Calculated properties

Q: What does r²SCAN give for a (11-20) film of Cs4KH5 (about 9 Å thick (on the ordered crystal's own axes))?
A: The computed lowest direct band-gap energy E_dir is 2.711 eV.

Q: What does r²SCAN-L give for HfIn2 intermetallic [P4/mmm]?
A: The average DOS within approximately ±0.4 eV of the Fermi level is 0.701 states/eV per atom.

Q: What does PBEsol give for K2NaNbO4 (potassium sodium niobium oxide) [I-4] (remark: doubtful)?
A: The hole effective mass mh* harmonically averaged over directions is 4.250 m_0.

Q: What does LDA give for the (001) surface of Ti5WRu6 intermetallic [Immm] (thickness t = 12.9 Å)?
A: The average DOS within approximately ±0.2 eV of the Fermi level is 0.654 states/eV per atom.

Task: estimate the PBEsol result for MgPb7Se8 (magnesium lead selenide) [C2/m].
Answer: bulk modulus K 53 GPa

Q: What does LDA give for Li3Ba2NbN4 (lithium barium niobium nitride) [C2/c]?
A: The computed VBM–CBM gap is 2.37 eV.

Q: What does SevenNet-l3i5 (machine-learned potential) give for Sr4Ni3PdIn4 intermetallic [Pm]?
A: The E_mix (ref. SrPdIn and SrNiIn, both Pnma) is -3.704 meV/atom.

Task: estimate the r²SCAN+rVV10 result for V(Si)[0] in Sr2IrCoSi2 (strontium iridium cobalt silicide) [P-4m2] (24-atom cell, μi = μi(pure element)).
Answer: formation energy 3.51 eV

Q: What does r²SCAN give for Cl substituting for S in Ti7As2S2 [Imm2] (1 in 6)?
A: The substitution energy E_sub is 2.35 eV.

Q: What does HSE06 give for Pd(Pt) in CoPt3Se8 (cobalt platinum selenide) [R-3m] (Pd doping level: 16.7%)?
A: The average DOS within approximately ±0.4 eV of the Fermi level is 0.254 states/eV per atom.

Q: What does SevenNet-l3i5 (machine-learned potential) give for Ba2AuO2Br [R-3m] (remark: without LO-TO splitting)?
A: The top zone-centre optical mode is 529 1/cm.

Q: What does TPSS give for Au(Ru) in Ru2IrCuAl2 intermetallic [P4/mmm] (1 of 8 replaced)?
A: The average DOS within approximately ±0.4 eV of the Fermi level is 0.808 states/eV per atom.

Q: What does PBEsol give for the (001) surface of LaPtGe2 [Cmcm] (4.4 Å film)?
A: The work function φ is 4.05 eV.

Task: estimate the HISS+SOC result for the (100) surface of MgAuZn2 intermetallic [I4/mmm] (thickness t = 6.0 Å).
Answer: computed VBM–CBM gap 0.00 eV

Q: What does TM give for Ta7BiGa4C4 (tantalum bismuth gallium carbide) [P-3m1] (widely separated impurity pair)?
A: The average DOS within approximately ±0.4 eV of the Fermi level is 0.398 states/eV per atom.

Task: estimate the MGGAC result for the (100) surface of Nb5Co intermetallic [Cmmm] (thickness t = 9.1 Å).
Answer: work function φ 4.53 eV

Task: estimate the r²SCAN result for the (110) surface of Pb3SnS2Se2 [P4/mmm] (14.9 Å film).
Answer: ionisation energy 4.07 eV

Q: What does rMS-RPBEl give for ordered Hf0.25Zr0.5Ti0.25SO [C2] (remark: doubtful)?
A: The electron effective mass m* is 0.61 m_0.

Task: estimate the PET-OMat-S (machine-learned potential) result for Pd(Fe)[0] in WFePd6 intermetallic [P4/mmm] (32-atom cell, μi = μi(pure element)).
Answer: formation energy -0.40 eV

Task: estimate the HSE06 result for Cs2NiCl5 [I4mm].
Answer: computed VBM–CBM gap 1.85 eV

Task: estimate the rev-vdW-DF2+SOC result for the (100) surface of Ta4Cr intermetallic [I4/m] (thickness t = 3.6 Å).
Answer: computed VBM–CBM gap 0.00 eV

Q: What does r²SCAN give for a (110) film of LaPt (about 13 Å thick)?
A: The average DOS within approximately ±0.2 eV of the Fermi level is 0.543 states/eV per atom.

Task: estimate the r²SCAN+rVV10 result for V(Ge)[0] in Mn2CuGe (manganese copper germanide) [P4/mmm] (32-atom cell, μi = μi(pure element)).
Answer: formation energy 2.38 eV

Q: What does HISS+SOC give for a 2D slab of ordered In0.5Ga0.5Se0.75Te0.25 (remark: doubtful)?
A: The ionisation energy is 6.55 eV.

Task: estimate the rev-vdW-DF2 result for Zr(Nb) in NbAl5 intermetallic [C2/c] (1 of 6 replaced).
Answer: average DOS within approximately ±0.4 eV of the Fermi level 0.389 states/eV per atom

Task: estimate the HISS result for Hf4Mn2Fe5Co intermetallic [C2/m] (remark: doubtful: it includes the strain energy of another functional's geometry).
Answer: E_mix (ref. Hf2MnCo3 and Hf2MnFe3, both R-3m) -20.04 meV/atom

Task: estimate the r²SCAN result for Ge(In) in ordered LiIn0.5Al0.5Se2 [I-42m] (1 of 4 replaced).
Answer: substitution energy E_sub 1.85 eV

Task: estimate the r²SCAN+D4 result for Be2Mg4TeSe2S3 [Cm].
Answer: electron effective mass m* 0.29 m_0

Q: What does r²SCAN give for the (10-11) surface of Ti2PdCu2Zn2 intermetallic [R-3m] (thickness t = 10.8 Å) (remark: doubtful)?
A: The work function φ is 3.69 eV.

Task: estimate the PBEsol result for La2RuSi (lanthanum ruthenium silicide) [R3m].
Answer: average DOS within approximately ±0.2 eV of the Fermi level 1.022 states/eV per atom, average electron speed at the Fermi level 2.143 10⁵ m/s, elastic stiffness coefficient c11 67.45 GPa, elastic stiffness coefficient c12 73.70 GPa, elastic stiffness coefficient c13 11.25 GPa and elastic stiffness coefficient c33 28.68 GPa

Q: What does HSE06 give for Tl3InSc4O8 [Pm]?
A: The mean atomic volume is 18.0 A^3/atom.

Q: What does PBEsol give for V(Sn)[0] (site 3 of 3) in ordered Sn0.1875Ge0.8125 [Cm] (supercell of 48 atoms, under tin-rich conditions) (remark: doubtful: a label or description may not fit the structure that was computed)?
A: The formation energy is 1.16 eV.